When an O atom (bonded to 2 Ga; 2.50 Å from the defect) at interstitial H (charge -1; as H on metal; nearest metals In at 1.8 Å, In at 2.8 Å, Zn at 3.1 Å, Ga at 3.1 Å and Zn at 3.3 Å) in amorphous InGaZnO4 generated with a cooling rate of 270 K/ps is calculated with HSE06 on r2SCAN geometries (remark: such values missed their lab check; a learned potential made the glass; usually not the lowest form at this charge; the sign means little, as η is near 1), the quadrupole coupling C_Q of ¹⁷O is 5.27 MHz.